Simulation summary

r2SCAN+rVV10 predicts that a neutral S monovacancy in MnS₂O₆F₂ (manganese(II) fluorosulfate) (space group P3̄) (33 atoms/cell) (remark: doubtful) has a mean outward relaxation of the nearest neighbours around the defect of 0.056 angstrom and a maximum change in position of a host atom of 1.547 angstrom.
HSE06 predicts that EuHfS₃ (space group Pnma) has a net magnetic moment μ of 1.40 μB/atom.
AM05 predicts that Cs2BaHg2S4 (space group C2/m) has a theoretical E_gap of 1.30 eV.
optB88-vdW predicts that the (001) face of Ti₆Ru₅Ir (space group Immm) (slab thickness = 19.4 Å) (remark: doubtful: it includes the strain energy of another functional's geometry) has a surface energy γ of 2.68 J m⁻².
LDA predicts that Zr4RuRh (space group P4/mmm) has a near-Fermi-level density of states (DOS, window half-width ≈ 0.2 eV) of 0.830 states/eV per atom.
r2SCAN+rVV10 predicts that GaBN₂ (space group Amm2) (remark: doubtful: the cell and its end members may not have kept one structure) has an enthalpy of mixing ΔH_mix from the P6̄m2 end members BN and GaN of 191.8 meV/atom.
HSE12 gives the (100) face of InAl₂Sb₃ (space group C2) (slab thickness = 20.0 Å) a theoretical E_gap of 1.47 eV.
PBEsol+D3 predicts that Ba5Pb3O8 (space group I4mm) (remark: doubtful) has an electron effective mass m* of 2.69 m₀.
N12 predicts that Co₅Ni₃ (space group Cmmm) has a near-Fermi-level density of states (DOS, window half-width ≈ 0.4 eV) of 1.193 states/eV per atom, a spin polarization P close to the Fermi level of -67.97 % and a highest spin moment of any atom of 1.611 μ_B.
r2SCAN+rVV10 gives a neutral Ni monovacancy (next to 8 Co, 2 Cu and 2 Ni) in Co₆Ni₃Cu (space group Amm2) (30 atoms/cell) a near-Fermi-level density of states (DOS, window half-width ≈ 0.4 eV) of 0.772 states/eV per atom, a spin polarization P close to the Fermi level of -64.52 %, a net spin magnetization integrated over the cell of 39.48 μ_B and a highest spin moment of any atom of 2.035 μ_B.
TM gives Sr₈Sb₅Te (space group I4̄) a near-Fermi-level density of states (DOS, window half-width ≈ 0.4 eV) of 0.581 states/eV per atom.
PBEsol predicts that the (112̄0) face of Ag₆Al (space group R3̄) (slab thickness = 7.6 Å) has a near-Fermi-level density of states (DOS, window half-width ≈ 0.2 eV) of 0.381 states/eV per atom.
HSE06 predicts that SrGeV₂O₈ (space group C2/m) has a theoretical minimum direct band gap of 5.081 eV.
r2SCAN+SOC gives the (101̄0) face of Nb₂RuAl₃ (space group P6₃/mmc) (slab thickness = 8.9 Å) an electron work function of 4.04 eV.
r²SCAN predicts that the (010) surface of Rb2Li2PbO4 (space group C2/m) (5.1 Å film) has a mean nearest-neighbor separation of 2.099 angstrom, a slab thickness between the outermost nuclei of 3.799 angstrom and a closest atom–atom distance of 1.811 angstrom.
HSE06 gives the (101̄0) face of LaPt₄Zn₂Al (space group R3̄m) (slab thickness = 3.7 Å) a near-Fermi-level density of states (DOS, window half-width ≈ 0.2 eV) of 0.248 states/eV per atom.